Calculated properties

According to r²SCAN+rVV10, Pr3NbO4Cl6 in P63/m has a ρ of 4.72 g/cm³ and a formation energy with respect to competing phases of 5 meV per atom. According to r²SCAN+rVV10, Pb4TeBr6 in Imm2 (spin-paired calculation) has a ρ of 7.07 g/cm³ and an E_coh of 3.09 eV per atom. At the r²SCAN+rVV10 level, Ag2Al2SeS3 in C2 shows a ρ of 4.25 g/cm³, a formation energy with respect to competing phases of 3 meV per atom and an E_coh of 4.07 eV per atom. At the the study of doping limits (r²SCAN+rVV10, against HSE06's band edges) level, RbYTe2 in P63/mmc shows an n-type pinning energy below the CBM of -0.98 eV, a VBM-referenced Fermi energy at the hole-doping limit of -0.59 eV and a larger of the n-type and p-type doping limits of -0.59 eV. According to band alignment (HSE06, as a correction to r²SCAN+rVV10), the (11-1) facet of Mg2Cd2Te3Se in C2 has a lower of the electron and hole barriers from rutile TiO2 at the HSE06 level of -2.18 eV, a hole barrier Φ_h from rutile TiO2 at the HSE06 level of -2.18 eV and a HSE06 conduction band offset at the most stable surface relative to rutile TiO2 of 1.12 eV. According to r²SCAN+rVV10, the (210) facet of TaReSi in Pnma has a work function Φ of 4.6 eV. At the the study of a defect (r²SCAN+rVV10, along one configuration coordinate) level, Ge-site Be in Ge4Se9 in Pca21 shows a defect luminescence FWHM at 300 K of 0.48 eV and a Huang–Rhys parameter S of the defect center of 74.4. At the r2SCAN level, Ni2CuSn in Fm-3m shows a total magnetic moment per atom of 0.0 μB per atom. According to r²SCAN+rVV10, Ti2NbSi2 in P4/mbm has a heat of formation of -0.8 eV per atom. According to r2SCAN, NiHf2N2 in P-3m1 (remark: the magnetic order is undecided) has a largest atom-resolved magnetic moment of 0.26 μ_B, a saturation magnetic polarisation J_s of 0.00 T, an abs(P(E_F)) of 0.00 % and a ferromagnetic stabilization energy relative to the lowest competing magnetic order of -3 meV per magnetic atom. At the r2SCAN level, the (010) facet of PbZn15Si8O32 in P1 shows a surface formation energy of 0.8 J/m2. At the r2SCAN level, Sr4(CN2)N2 in Pnma shows a depth of the in-gap state of the self-trapped hole of 0.66 eV and a stabilisation energy of the self-trapped hole relative to the delocalised hole of 0.26 eV. According to r2SCAN, the (10-10) facet of NiAs-type TiSe has a r²SCAN adsorption energy of H of -0.49 eV, a r²SCAN adsorption energy of S of -2.13 eV and an E_ads(H) − E_ads(S) (r2SCAN) of 1.64 eV. At the r²SCAN+rVV10 level, K4GeSe4 in P-421c shows a calculated band gap of 2.3 eV. Experimentally, K4GeSe4 (cubic) has a band gap of 2.46 eV. At the r²SCAN+rVV10 level, NiZnGa4 in I4/mcm shows a heat of formation of -0.2 eV per atom. According to r2SCAN, pyrochlore iridate Y2Ir2O7 has a ρ of 8.53 g/cm³, a formation energy with respect to competing phases of -26 meV per atom, an E_coh of 6.16 eV per atom and an electronic DOS g(E_F) of 0.25 per eV per atom. At the HSE06 level, Sr2Cu2HfS5 in C2/m shows a calculated minimum direct band gap of 1.33 eV and a calculated band gap including spin-orbit coupling of 1.06 eV. At the r²SCAN+rVV10 level, smithite (AgAsS2) in C2/c shows a heat of formation of -0.2 eV per atom. According to r2SCAN, the (101) surface of Zn3P2S8 in I-4m2 has a surface formation energy of 0.2 J/m2. At the PBEsol level, PbCuF4 in I4/mcm shows a heat of formation of -1.9 eV per atom. According to r2SCAN, Fe14AlSi in P4/mmm has a heat of formation of 0.0 eV per atom. According to HSE06, Sn3(P2O7)2 in P21/c has a calculated band gap of 4.9 eV. According to r2SCAN, ThCoC2 in Amm2 has a total magnetic moment per atom of 0.0 μB per atom. At the r2SCAN level, Cu2Au in Cmcm shows a ρ of 13.22 g/cm³, a formation energy with respect to competing phases of 5 meV per atom, an E_coh of 3.78 eV per atom and an electronic DOS g(E_F) of 0.29 per eV per atom. According to HSE06 with spin-orbit coupling, BaBiAs2 in C2/m has a calculated band gap of 0.0 eV. According to r2SCAN, NdMnIrSi2 in P4/nmm has a G of 51 GPa and a Young's modulus E of 133 GPa. According to HSE06, GdLu3O6 in Ibca has a calculated band gap of 5.2 eV. At the PBEsol level, In6WO12 in R-3 shows a ρ of 7.55 g/cm³ and a formation energy with respect to competing phases of 16 meV per atom. At the r2SCAN level, Ca2RhCu3 in R-3m shows a heat of formation of -0.3 eV per atom. According to PBEsol, the (10-11) facet of Ti3GeN2 in P63/mmc has a surface formation energy of 1.9 J/m2. According to r2SCAN, the (02-21) facet of Fe3Al2 in R-3m (remark: perhaps lowered by a distortion) has a surface formation energy of 1.9 J/m2. At the r²SCAN+rVV10 level, CuInTeS in I212121 shows a total magnetic moment per atom of 0.0 μB per atom.